{"formula": "N vacancy in the near-interface region of a SiO2/Si3N4 heterostructure", "case": "at a depth of 1.8 Å in amorphous Si3N4 from interface 1", "xc": "r2SCAN meta-GGA", "remark": "one site in one model; a metastable level in HSE06; the defect moves or rebonds away from this site; the same calculation in HSE06 missed its lab check", "E(+1/0) − EV, with EV of amorphous Si3N4 [eV]": 1.76, "E(0/-1) − EV, with EV of amorphous Si3N4 [eV]": 1.73}